Calculated properties

Crystal, Case, Method, Remark, Result
the reaction Ti(cyclo[CCHCHCHCH])* → Ti* + cyclo[CCHCHCHCH]* on Si-terminated C54-TiSi2(111) precovered with 8.8 Si per nm², 1.36 nm² cell, r2SCAN+rVV10//rev-vdW-DF2, the same calculation in rev-vdW-DF2 missed its lab check on clean surfaces' barriers; the surface itself rearranges; the saddle is mainly another motion than the bond's breaking, "barrier height from the adsorbed reactant to the transition state 3.10 eV; transition-state energy relative to the separately adsorbed products 1.06 eV; ΔΔE_TS (covered − clean, each vs. gas phase) -0.16 eV"
*CH3F → *CH3 + *F over Rh(211), -, r2SCAN+rVV10//rev-vdW-DF2, the same calculation in rev-vdW-DF2 missed its lab check; the slab's lower magnetic state isn't used, barrier height from the adsorbed reactant to the transition state 0.97 eV; transition-state energy relative to the gas-phase reactant 0.48 eV
SiBr2I2_ads → SiBr2I_ads + I_ads on silicon-terminated NbSi2(10-12), -, r2SCAN+rVV10//rev-vdW-DF2, the same calculation in rev-vdW-DF2 missed its lab check, barrier height from the adsorbed reactant to the transition state 0.11 eV; transition-state energy relative to the gas-phase reactant -0.63 eV
the reaction TiI* → Ti* + I* on Si-terminated TiSi(210) (axes b < c < a), -, r2SCAN+rVV10//rev-vdW-DF2, the same calculation in rev-vdW-DF2 missed its lab check; the top lies below the separated reactants or products, barrier height from the adsorbed reactant to the transition state 1.08 eV
*CH2CH → *CH2C + *H over Ru(10-11), -, optB88-vdW//rev-vdW-DF2, the same calculation in rev-vdW-DF2 missed its lab check, barrier height from the adsorbed reactant to the transition state 0.19 eV
reaction SiC* → C* + Si* on Al-terminated γ-TiAl(110), -, optB88-vdW//rev-vdW-DF2, the same calculation in rev-vdW-DF2 missed its lab check, barrier height from the adsorbed reactant to the transition state 0.66 eV
reaction Al(iPr-amd)* → Al* + iPr-amd* on Co(0001), "iPr-amd: N,N'-diisopropylacetamidinate", r2SCAN+rVV10//rev-vdW-DF2, the same calculation in rev-vdW-DF2 missed its lab check; DFT didn't follow the whole path, barrier height from the adsorbed reactant to the transition state 1.69 eV
Ir(CH2CHCH2)(CO)(ads) → Ir(CO)(ads) + CH2CHCH2(ads) on Ir(211), -, r2SCAN+rVV10//rev-vdW-DF2, the same calculation in rev-vdW-DF2 missed its lab check, barrier height from the adsorbed reactant to the transition state 0.09 eV
reaction Mo(Cp)* → Mo* + (Cp)* on Mo(111), -, r2SCAN+rVV10//rev-vdW-DF2, the same calculation in rev-vdW-DF2 missed its lab check; DFT didn't follow the whole path, barrier height from the adsorbed reactant to the transition state 1.23 eV
reaction Ru(EtCp)* → Ru(cyclo[C(CHCH3)CHCHCHCH])* + H* on Ru/Si-terminated CsCl-type RuSi(110), -, optB88-vdW//rev-vdW-DF2, the same calculation in rev-vdW-DF2 missed its lab check, barrier height from the adsorbed reactant to the transition state 1.11 eV
*CH3CH(CH3)OH → *CH3CH(CH2)OH + *H over W(110), -, r2SCAN+rVV10//rev-vdW-DF2, the same calculation in rev-vdW-DF2 missed its lab check, barrier height from the adsorbed reactant to the transition state 0.65 eV; transition-state energy relative to the gas-phase reactant -0.56 eV
SiBr2(ads) → SiBr(ads) + Br(ads) on Si-terminated tetragonal MoSi2(112), -, r2SCAN+rVV10//rev-vdW-DF2, the same calculation in rev-vdW-DF2 missed its lab check, barrier height from the adsorbed reactant to the transition state 0.21 eV; transition-state energy relative to the gas-phase reactant -2.36 eV